Computed values

According to MACE-MPA-0+D3(BJ) (machine-learned potential), a neutral Ba vacancy (V_Ba) (site 1 of 2) in Ba2SrCaO4 in P2/m (32-atom supercell, referenced to the pure elements) has a ΔE_f of 4.85 eV.
According to SOGGA11, a neutral Hf antisite on the Sb site (Hf_Sb) in HfZrSbAs in P-3m1 (32-atom supercell, referenced to the pure elements) (remark: doubtful: it includes the strain energy of another functional's geometry) has a ΔE_f of 4.81 eV.
At the DFT (LDA) level, a neutral Al interstitial (Al_i) in AlBrI2 in Cm (36-atom supercell, referenced to the pure elements) (remark: doubtful: it includes the strain energy of another functional's geometry) shows a ΔE_f of 2.03 eV.
According to BEEF-vdW, a neutral W vacancy (V_W) (site 2 of 6) in ZrTaW14 in Cmmm (32-atom supercell, referenced to the pure elements) (remark: doubtful: it includes the strain energy of another functional's geometry) has a ΔE_f of 4.05 eV.
According to rVV10, a neutral Se vacancy (site 2 of 4) in Mg2PbSnSe4 in Pmm2 (32-atom cell, from the pure elements) (remark: doubtful: it includes the strain energy of another functional's geometry) has a ΔE_f of 2.21 eV.
According to DFT-PBEsol, a neutral Ga interstitial (Ga_i) in Ba2Pd4Zn3Ga in P-4m2 (30-atom supercell, referenced to the pure elements) has a ΔE_f of 0.91 eV.
At the DFT-PBEsol level, a neutral Ir vacancy (site 1 of 4) in ScTi2Ir9 in P4/mmm (48-atom cell, from the pure elements) shows a ΔE_f of 2.55 eV.
According to DFT-PBEsol, a neutral Mn vacancy (V_Mn) in Hf3MnIr2 in P4/mmm (24-atom supercell, referenced to the pure elements) has a ΔE_f of 1.26 eV.